DFT-r2SCAN run on Rh₄Ir₅ (I4/mmm, no. 139) finished: cell volume per atom = 14.0 Å3/atom
DFT-HSE06 run on KHBr2 (I4/mcm), Se substituting for Br, 1 in 16 (remark: doubtful: two programs disagree under PBEsol) finished: maximum local spin moment = 0.142 μ_B
PBEsol+DMFT run on Hf3Mn2Fe (P4/mmm), (110) surface, 8.8 Å film finished: largest screened d-shell local moment in the paramagnetic phase = 2.240 μ_B, largest instantaneous d-electron local moment = 2.782 μ_B
DFT-PBEsol run on Cu₃SmBa₂O₆ (P4/mmm, no. 123), N(O) center (5-fold site), on 1 of 24 sublattice sites finished: electronic density of states near the Fermi level (within about 0.4 eV) = 0.750 states/eV per atom, spin polarization ratio near the Fermi energy = 50.14 %, total spin moment m_s of the cell = 20.64 μ_B, maximum local spin moment = 4.965 μ_B
DFT-PBEsol run on TiTe₄ (P4/mcc, no. 124) finished: ΔH_f = -0.45 eV atom⁻¹
r²SCAN+D3(BJ)-ATM run on LaPS (Pnma), Si substituting for P, 6.25% Si finished: total spin moment m_s of the cell = 1 μ_B, maximum local spin moment = 0.164 μ_B
DFT-r2SCAN run on InGaZnO4 (R3m), Si substituting for O (next to 3 Ga), 1 in 28 finished: energy of substitution = 6.81 eV
DFT-PBEsol run on CuWTi₂ (P4/mmm, no. 123), V(Ti)⁰ center, 32 atoms per supercell finished: electronic density of states near the Fermi level (within about 0.4 eV) = 0.986 states/eV per atom
rVV10 run on ordered HgS₀.₅Se₀.₂₅Te₀.₂₅ (Amm2, no. 38) (remark: doubtful: it includes the strain energy of another functional's geometry) finished: ΔH_f = -0.10 eV atom⁻¹
DFT-r2SCAN run on (110)-oriented Zn₄Ag₃Pt surface (P4/mmm, no. 123), d_slab = 10.2 Å (remark: doubtful) finished: electronic density of states near the Fermi level (within about 0.2 eV) = 0.352 states/eV per atom
DFT-r2SCAN run on InB₃P₂As₂ (Amm2, no. 38), Cd(In) center, doped with 16.7% cadmium finished: unit cell dimension a = 3.469 Å, b = 7.196 Å, cell parameter along the c axis = 10.32 Å, average nearest-neighbor distance at the 4-coordinate dopant site = 2.392 Å, relative variation of the volume per atom = -0.498 %
vdW-DF2 run on VNbS₅ (P2₁/m, no. 11), two-dimensional (2D) nanosheet, 1L nanosheet finished: WF = 5.19 eV
DFT-r2SCAN run on AlIn₆As₂Sb₅ (Cm, no. 8), Sb(In)⁰ center (site 5 of 6), 42 atoms per supercell finished: average outward displacement of the defect's nearest neighbors = 0.108 Å, maximum atomic displacement in the host lattice = 0.162 Å
DFT-r2SCAN run on (10-10)-oriented Ni₅Pt surface (P-3m1, no. 164), d_slab = 6.6 Å finished: electronic density of states near the Fermi level (within about 0.2 eV) = 1.004 states/eV per atom, spin polarization ratio near the Fermi energy = -64.84 %, maximum local spin moment = 1.039 μ_B
DFT-r2SCAN run on ordered Mg₀.₄Cd₀.₄Hg₀.₂S (Cm, no. 8) finished: cell volume per atom = 24.4 Å3/atom
rev-vdW-DF2 run on (110)-oriented AlNb₂Ta surface (P4/mmm, no. 123), d_slab = 9.5 Å (remark: doubtful: it includes the strain energy of another functional's geometry) finished: surface energy σ = 2.33 J/m²
DFT-PBEsol run on Nb₂Ta₈C₇S (Cc, no. 9), far configuration finished: electronic density of states near the Fermi level (within about 0.4 eV) = 0.360 states/eV per atom, pair interaction energy (negative = attractive) = -0.334 eV
DFT-HSE06 run on VSe (P63/mmc) (remark: not the ground state) finished: maximum local spin moment = 2.671 μ_B
WC run on Ag₃Au₂Y₃ (P-62m, no. 189) (remark: doubtful: it includes the strain energy of another functional's geometry) finished: ΔH_f = -0.55 eV atom⁻¹
rVV10 run on V₃TaO₁₀ (P-4m2, no. 115), N(O) center (next to 1 V), doped with 10% nitrogen finished: total spin moment m_s of the cell = 1 μ_B, maximum local spin moment = 0.462 μ_B
MS-PBEl run on Hf2Zr3Rh3 (Immm), (100) surface, 8.5 Å film (remark: doubtful: it includes the strain energy of another functional's geometry) finished: surface energy σ = 2.10 J/m²
EAM (force field) run on (001)-oriented Ni₄Co₄Fe surface (I4/mmm, no. 139), d_slab = 6.9 Å finished: surface energy σ = 1.94 J/m²
DFT-HSE06 run on AuSrBa₄ (P2₁/m, no. 11) (remark: doubtful: it includes the strain energy of another functional's geometry) finished: ΔH_f = -0.20 eV atom⁻¹
r²SCAN+SOC run on La2AgF8 (C2/m), Ba substituting for La, 1 in 6 finished: electronic density of states near the Fermi level (within about 0.4 eV) = 0.215 states/eV per atom
DFT-r2SCAN run on MoRu (C2), (100) surface, 10.5 Å film finished: ⟨d_NN⟩ = 2.565 Å, film thickness t from the outermost nuclear positions = 9.175 Å, minimum atomic pair distance r_min = 2.481 Å
DFT-PBEsol run on (010)-oriented AlCuSSe surface (Cc, no. 9), d_slab = 3.8 Å finished: ionization energy = 5.90 eV
DFT-HSE06 run on (100)-oriented MoTa surface (C2/m, no. 12), d_slab = 7.9 Å (remark: doubtful) finished: electronic density of states near the Fermi level (within about 0.2 eV) = 0.451 states/eV per atom
HISS run on MgSnGe2O6 (C2/c), (001) surface, 10.7 Å film finished: ionization energy = 7.00 eV
DFT-PBEsol run on (10-10)-oriented Ga₆SbAs₅ surface (P31m, no. 157), d_slab = 12.1 Å finished: ionization energy = 4.96 eV
DFT-r2SCAN run on Cu₂Ag₃ (P4/mmm, no. 123), Zn(Ag) center (next to 12 Ag), on 1 of 24 sublattice sites finished: unit cell dimension a = 2.835 Å, cell parameter along the c axis = 18.50 Å, average nearest-neighbor distance at the 12-coordinate dopant site = 2.866 Å, relative variation of the volume per atom = -0.533 %
DFT-PBEsol run on baddeleyite-type TiO2 (P21/c), Sb substituting for Ti, 1 in 8 finished: theoretical max. energy gap near E_F = 2.021 eV, theoretical occupied-unoccupied gap = 0.000 eV [observed: undoped TiO2 (phase not stated): band gap = 2.9 eV]
DFT-HSE06 run on C14 Co₂Ta, Mn(Co) center (site 1 of 2), on 1 of 24 sublattice sites (remark: doubtful: the cells may be in different spin or electronic states, so their differences needn't come from the stated change) finished: electronic density of states near the Fermi level (within about 0.4 eV) = 0.517 states/eV per atom, spin polarization ratio near the Fermi energy = 15.80 %, total spin moment m_s of the cell = 52.14 μ_B, maximum local spin moment = 3.595 μ_B